| Formula | System | Functional | Remark | Quadrupole coupling C_Q of ¹⁷O [MHz] |
|---|---|---|---|---|
| amorphous InGaZnO₄ generated with a cooling rate of 270 K/ps | O atom (bonded to 1 In, 1 Ga and 1 Zn; 3.63 Å from the defect) at interstitial H (charge -1; as a hydroxyl; nearest metals Zn at 2.5 Å, Ga at 2.8 Å, In at 2.9 Å, Zn at 3.0 Å and Ga at 3.1 Å) | LAK on r2SCAN geometries | such values missed their lab check; a learned potential made the glass; metals trap two of the electrons, and in HSE06 such forms are almost never as stable as charge +1; includes a lasting rearrangement of the glass | 4.59 |